Within PBEsol, Ge substituting for As in GaAlAsSb [R3m] (under +2% of biaxial strain in the (0001) plane (on the ordered crystal's own axes), 1 in 7) (remark: doubtful: it includes the strain energy of another functional's geometry) is found to have a substitution energy of 1.22 eV.